With DFT-LDA, we obtain for a Hg<sub>Tl</sub> center (next to 3 Se and 1 Tl) in trigonal Ga<sub>2</sub>Tl<sub>2</sub>Se<sub>3</sub>Te (P3m1, trigonal) (on 1 of 8 sublattice sites) (remark: doubtful) a net spin magnetisation per cell of 0.000 μB and a maximum site-projected spin moment of 0.000 μB.

Calculations on the (010) facet of orthorhombic GaSc<sub>2</sub>N<sub>3</sub> (Immm, orthorhombic) (d<sub>slab</sub> = 8.9 Å) with GGA-PBEsol yield an E<sub>surf</sub> of 1.1 J/m2.